First-principles data

Formula  Case  Functional  Remark  Base-10 logarithm of the reaction probability per incident gas molecule at 300 °C, if not blocked by the layer
the reaction O2* → 2 O* on Rh(111) precovered with 11.9 O per nm²  1.01 nm² cell  harmonic transition-state theory on rev-vdW-DF2  this method missed its lab check on clean surfaces' barriers; any barrier to entering the layer is left out  -4.6
decomposition of surface-bound MoO2Br2 to surface-bound MoOBr2 and O on Mo(110) with 3.6 coadsorbed Br atoms per nm²  simulation cell of 1.12 nm² in the surface plane  harmonic transition-state theory on r2SCAN+rVV10//rev-vdW-DF2  the same calculation in rev-vdW-DF2 missed its lab check on clean surfaces' barriers; the layer rearranges into a higher form than its reference, and a lower one may exist; may be too fast, as any rise to the separated fragments isn't counted  0.0
cleavage of adsorbed HI into coadsorbed H and I on an Ru(0001) surface with a preexisting I coverage of 5.9 nm⁻²  simulation cell of 1.02 nm² in the surface plane  harmonic transition-state theory on RPBE//rev-vdW-DF2  any barrier to entering the layer is left out; the saddle is mainly another motion than the bond's breaking  -5.5